DFT results

compound & symmetry & case & method & remark & result \\
\hline
amorphous InGaZnO_x (In/Ga/Zn molar ratio 4/2/3) & - & O atom (bonded to 2 In and 2 Zn; to 3 In and 1 Zn without the defect; 1.95 Å from the defect) at an O vacancy (charge +2; the missing O was bonded to 2 In and 1 Zn; nearest metals Zn at 2.0 Å, In at 2.4 Å, In at 2.6 Å, In at 3.1 Å and Zn at 3.1 Å) & LAK on r2SCAN geometries & such values missed their lab check; a learned potential made the glass & ¹⁷O quadrupole coupling C_Q (eQV_zz/h) 2.02 MHz \\
an isolated pair of neutral Cs and Ir atoms & - & lowest electronic state found, head-on collision, by centre-of-mass energy & scalar-relativistic MP2 & not checked against measurements; less sure, as one determinant describes the pair poorly & classical turning point at 1000 eV 0.771 Å; classical turning point at 3000 eV 0.568 Å \\
clean W(110) & - & reaction [C5H7O2]* + Hf(MeCp)2Me(OMe) → Me* + [C5H7O2]Hf(MeCp)2(OMe)* (Hf(MeCp)2Me(OMe) = methoxo(methyl)bis(methylcyclopentadienyl)hafnium) at a full inhibitor layer of acetylacetone (enol) (bound by Hacac → C5H7O2* + ½ H2; 2.7 per nm²), cell footprint 1.48 nm², gas pressure set to 10 Pa & transition-state theory on rev-vdW-DF2//r2SCAN+rVV10 & not checked against measurements; an unconfirmed saddle; with estimated vibrations & base-10 logarithm of the per-site net rate in s⁻¹ at 150 °C, assuming no competing reactions -30.4; base-10 logarithm of the per-site net rate in s⁻¹ at 250 °C, assuming no competing reactions -25.6; base-10 logarithm of the per-site net rate in s⁻¹ at 350 °C, assuming no competing reactions -22.3 \\
LiNbO3-type lithium tantalate & - & substitutional S impurity at the O site (S$_\text{O}$) & HSE06 & a further charge may be stable & highest stable charge q 4 e; lower end of the stable charge-state range 0.00 e \\
an isolated pair of neutral Fe and Ta atoms & - & lowest electronic state found, relative to the separate atoms & scalar-relativistic Hartree-Fock & not checked against measurements & E$_{int}$ at R = 0.7 Å 679.5 eV; E$_{int}$ at R = 0.8 Å 376.5 eV; E$_{int}$ at R = 0.9 Å 215.7 eV \\
an O vacancy near the interface of amorphous HfO2 on amorphous InGaZn4O7 & - & 3.1 Å into the amorphous HfO2 from interface 2, at a site bonded to 3 Hf + 1 Zn & TASK & one site in one model; one charge is only metastable; the same calculation in HSE06 missed its lab check & +1/0 CTL referenced to the VBM of amorphous InGaZn$_4$O$_7$ 3.00 eV \\
gaseous Mo(NtBu)2Cl2 & - & name: bis(tert-butylimido)dichloromolybdenum & r2SCAN-D4//ωB97X-D3(BJ) & not checked against measurements & vertical ionization potential 8.45 eV; adiabatic ionization energy (AIE) 7.82 eV; EA (vertical) 0.73 eV; adiabatic electron affinity E$_{ea}$ 1.52 eV; VDE of the anion 1.95 eV \\
clean Cu(111) & - & reaction RuO4 → RuO4* (between the inhibitors) at a full inhibitor layer of benzotriazole (bound by benzotriazole → C6H4N3* + ½ H2; 4.7 per nm²), less one molecule per cell,, 1.48 nm² surface unit cell & rev-vdW-DF2//r2SCAN+rVV10 & not checked against measurements; the inhibitors move aside, over an unknown barrier & ΔE$_r$ for forming the adsorbed products from the non-interacting reactants -1.95 eV \\
amorphous InGaZnO_x (In/Ga/Zn molar ratio 2/2/1) & - & In atom (bonded to 6 O; 3.34 Å from the defect) at interstitial H (charge -1; as a hydroxyl; nearest metals Zn at 2.5 Å, In at 2.7 Å, In at 2.8 Å, Ga at 2.9 Å and Zn at 2.9 Å) & r2SCAN & such values missed their lab check, which had only other elements; a learned potential made the glass; it may ionize in a larger cell; metals trap two of the electrons, and in HSE06 such forms are almost never as stable as charge +1; includes a lasting rearrangement of the glass & ¹¹⁵In quadrupolar coupling constant C_Q 146 MHz; electric field gradient asymmetry parameter 0.54 \\
gas-phase reaction SiCl3OH → SiCl3O + H & - & - & PBE0-D3(BJ) & not checked against measurements & molar enthalpy of reaction at 298 K 496.3 kJ mol⁻¹; reaction entropy at 298 K and 1 bar 115 J/(mol K) \\
iPrOH adsorbed on β-Si3N4(0001) with 6.0 OH and 6.0 NH per nm² & - & molecular adsorption, coverage 0.67 nm⁻² & ωB97M-V//r2SCAN+rVV10 & not checked against measurements; the surface is metastable, as it has a lower form & adsorption energy, negative when adsorption is favourable -0.83 eV \\
gas-phase formation of SiHCl2NHN(CH3)2 and HCl from SiHCl3 and (CH3)2NNH2 by protonolysis & - & - & transition-state theory with Eckart tunneling on ωB97M-V//ωB97X-D3(BJ) & this method missed its lab check on rates & log10 of the per-collision reaction probability at 100 °C in the high-pressure limit -12.7; log10 of the per-collision reaction probability at 200 °C in the high-pressure limit -11.4; log10 of the per-collision reaction probability at 300 °C in the high-pressure limit -10.4; log10 of the per-collision reaction probability at 400 °C in the high-pressure limit -9.8 \\
gaseous CH2Br & - & name: bromomethyl radical & r2SCAN-D4//ωB97X-D3(BJ) & not checked against measurements & vertical ionization potential 8.86 eV; EA (vertical) -0.02 eV; adiabatic electron affinity E$_{ea}$ 0.70 eV; VDE of the anion 1.57 eV \\
single Mo atom adsorbed on a pseudomorphic Pd bilayer on Ru(0001) & - & - & PBEsol & not checked against measurements; functionals disagree on its spin; the added element's arrangement is assumed & lowest hopping diffusion barrier 0.059 eV \\
ScSi & Cmcm & interstitial O & r2SCAN & - & defect relaxation volume (192-site supercell) 6.3 Å3; distance from the point-defect atom to the closest scandium atom 2.11 Å; net atomic charge of the O defect atom from Bader analysis -1.39 e \\
wurtzite ZnO & P63mc & P on O's site, in its lowest form at each charge & HSE06 & not checked against measurements & lowest diagonal component of the elastic dipole tensor in its principal axes, for charge state -1 and a Fermi level at the valence band edge (positive if it swells the crystal) 12.3 eV; P$_2$ (principal elastic dipole components ordered P$_1$ ≤ P$_2$ ≤ P$_3$, positive = expansive), q = -1, E$_F$ = E$_{VBM}$ 12.3 eV; largest eigenvalue of the defect force-dipole tensor at charge -1, with the Fermi level at the valence band edge (positive when the defect expands the lattice) 13.0 eV \\
Cu2O(100) with 5.6 bridging OH per nm² (a model of copper's native oxide) & - & bis(ethylcyclopentadienyl)ruthenium adsorbed, 1.43 nm² cell, gas at 10 Pa & transition-state theory on HSE06-D3(BJ)//r2SCAN+rVV10 & not checked against measurements & common logarithm of the fraction of sites occupied by the intact molecule at equilibrium at 250 °C, disregarding reactions -2.5 \\
O dangling bond (backed by one Si) near the interface of SiO2 on Si0.75Ge0.25(001) strained to Si & - & 5.3 Å into the amorphous SiO2 from interface 1, total charge 0, reaction: O-H + H′2 → O-H′ + HH′ & r2SCAN+rVV10 & one path at one site in one model; the products have a lower arrangement; the same calculation in HSE06 missed its lab check & E$_{TS}$ − E$_{FS}$ 2.80 eV \\
O vacancy in a stack of monoclinic HfO$_2$(001) sandwiched between TaN(001) electrodes & - & distance to the outermost electrode plane 4.4 Å, interface 1, in HfO$_2$ (monoclinic), coordination 3 Hf, sheet density 7.5×10¹³ cm⁻² & LAK & one site in one model; only its sign was checked against measurements & shift of the metal/oxide barrier for electrons (positive toward higher effective work function) -0.01 eV \\
non-polar orthorhombic (Pbcn) HfO2 with Zr on 25% of the cation sites, with the dopants filling adjacent cation planes in turn, normal to the polar phase's c axis & - & stress-free, Hf24Zr8O64 cell & LDA & not checked against measurements & relative energy (polar Pca2_1 phase = 0) 133.7 meV per formula unit \\
gas-phase reaction TiHBr3 → TiBr2 + HBr & - & - & ωB97M-V//PBE0-D3(BJ) & not checked against measurements; unsure, as CCSD(T) disagrees & reaction enthalpy change, ΔH$_{rxn}$ (298 K) 184.0 kJ mol⁻¹; ΔG (298 K, 1 bar) 138 kJ mol⁻¹; ΔG (500 K, 1 bar) 107 kJ mol⁻¹; ΔG (700 K, 1 bar) 77 kJ mol⁻¹ \\
the reactant complex of the gas-phase abstraction Al(CH3)3 + H → Al(CH2)(CH3)2 + H2 & - & doublet & ωB97M-V//ωB97X-D3(BJ) & not checked against measurements & enthalpy change from the free reactants at 298 K -30.9 kJ mol⁻¹ \\
freestanding (101)-oriented tetragonal ZrO$_2$ (P42/nmc) thin film with a thickness of 5 cation layers & - & indices for (a, b, c) = (3.6, 3.6, 5.2) Å, 1 H$_2$O(ads) per 45 Å² on each side & one-shot HSE06 on r2SCAN+rVV10 orbitals and geometries & not checked against measurements; sensitive to the arrangement of H; the k-mesh can miss a band edge & average ionization potential of the two surfaces 7.68 eV; electron affinity averaged over both surfaces 1.98 eV; calculated band-gap energy (counting any surface states) 5.70 eV \\
NiSi(111) slab with one Ag atom substituted at the Si site 2.5 Å below its Ni/Si-terminated surface & - & c > a > b cell setting & rev-vdW-DF2 & - & Ag z-coordinate relative to the top atoms of the clean slab (positive towards vacuum) -2.25 Å; deviation of the silver atom from the regular lattice position 0.26 Å; shortest d(Ag–Ni) 2.55 Å; shortest d(Ag–Si) 2.70 Å; AIM atomic charge q_Ag -0.10 e; maximum displacement of the host atoms 0.63 Å \\
BaMgGe & P4/nmm & r2SCAN lattice parameters and atomic positions & r2SCAN + SOC & its Fermi surface is small, so slight doping could change this greatly & ⟨v$_F$⟩ 4.40 ×10⁵ m/s \\
gallium-doped Hf$_{0.75}$Zr$_{0.25}$O$_2$, monoclinic P21/c polymorph, 6.25% cation-site substitution, 1.56% of O sites vacant as compensation & - & zero pressure, one Hf$_{23}$Zr$_7$Ga$_2$O$_{63}$ SQS & r2SCAN+rVV10 & - & effective coordination number of gallium 5.2; average bond length of Ga 1.989 Å; effective coordination number of hafnium 6.6; average bond length of Hf 2.122 Å; effective coordination number of zirconium 6.5; average bond length of Zr 2.125 Å \\
gas-phase dissociative electron attachment e⁻ + SiEtF → SiF⁻ + C2H5 & - & - & ωB97M-V//ωB97X-D3(BJ) & not checked against measurements & thermochemical threshold at 0 K 2.34 eV \\
clean Ge(100)-p(2×2) with buckled dimers & - & Mo atom (in ClMoO2; bonded to 2 O and Cl, and to 2 Ge of the surface) of the adsorbed product of the step MoO2Cl2 → MoO2Cl* + Cl*, adsorption density 0.78 nm⁻² & r2SCAN on r2SCAN+rVV10 geometries & the product may have lower forms & ground-state Bader charge of Mo 1.94 e \\
the reaction Al(CH3CH(CH2)CH3)2Br* → Al(CH3CH(CH2)CH3)Br* + CH3CH(CH2)CH3* on Al-terminated Al3Ti(110) & - & - & rev-vdW-DF2 & this method puts whole depositions too far uphill & reaction energy for separately adsorbed reactants and products -0.28 eV \\
polar orthorhombic (Pca21) HfO2 with uncompensated vacancies on 1.56% of the O sites & - & (001) film at +2% biaxial strain, Hf32O63 cell & HSE06 on r2SCAN+rVV10 geometries & not checked against measurements & calculated band-gap energy (counting any defect levels) 2.65 eV \\
oxygen interstitial (O_i) in amorphous In-Zn oxide with In:Zn = 1:1 & - & at a site where it rests at charge 0 as a peroxide ion, with O bonded to Zn at 2.04 Å, In at 2.21 Å, Zn at 2.27 Å, and O bonded to Zn at 2.07 Å, In at 2.17 Å, Zn at 2.28 Å, Fermi level at the conduction band minimum, against ½O2 & DD-PBE0 & a learned potential made the glass; not checked against measurements, and a related check on crystals missed; a single hole may be bound too weakly; one site in one model & formation energy in charge state -1 0.06 eV \\
amorphous InGaZnO$_4$ quenched at 270 K/ps & - & O atom (neighbours Zn at 2.06 Å (which has 5 O), In at 2.10 Å (5 O), In at 2.14 Å (6 O), In at 2.30 Å (7 O)), undefected host, quenched structure no. 4, broadening width 1 eV, energies corrected to reproduce the experimental peak in ZnO & r2SCAN with a full core hole & such values missed their lab check; a learned potential made the glass & photon energy at which the O K-edge absorption cross section first reaches 0.25 Mb 531.56 eV; absorption-weighted mean photon energy ⟨E⟩ at the O K edge from 528 to 548 eV 538.44 eV; oxygen K-edge absorption peak energy (1st of 3 peaks) 533.3 eV; energy of the 2nd of 3 maxima in the oxygen K-edge X-ray absorption spectrum 536.0 eV; O K-edge XANES peak position (peak 3 of 3) 539.8 eV \\